DFT results

| formula | symmetry | system | theory | result |
|---|---|---|---|---|
| InGeS₃ | No. 162 | - | vdW-DF3-opt2 | hole effective mass mh* harmonically averaged over directions 1.004 m0 |
| PtZn7Ag | Fmm2 | - | DFT-HSE06 | formation enthalpy -0.19 eV per atom |
| Al7P2As3N2 | R3m | - | DFT-HSE06 | calculated bandgap energy 0.32 eV |
| GaBSb2 | P-4m2 | - | DFT-r2SCAN | elastic stiffness coefficient c44 59.99 GPa; Poisson's ratio νH in the Hill approximation 0.215; empirical Vickers hardness estimate 7.701 GPa; vL (polycrystal) 4.924 km s⁻¹; vt (polycrystal) 2.966 km s⁻¹; Debye temperature ΘD from the average sound velocity 342.4 K |
| W-Pt-Rh compound W₆PtRh | No. 123 | +2% axial strain along [001] at fixed cross-section | PET-OMat-S (machine-learned potential) | strain energy 6.184 meV atom⁻¹; stress along the uniaxial loading direction (positive for tension) 6.163 GPa |
| hafnium titanium germanide HfTi₃Ge₂ | No. 164 | - | SevenNet-l3i5 (machine-learned potential) | atomic volume 16.9 Å3/atom |
| Ta-Nb-Ni-Cu compound TaNb₃Ni₈Cu₄ | No. 42 | - | DFT-PBEsol | atomic volume 12.2 Å3/atom |
| Cr-Pt compound CrPt₄ | No. 2 | (100) plane strained biaxially by -2.4% | DFT-PBEsol | net spin moment 0.00 μ_B/atom |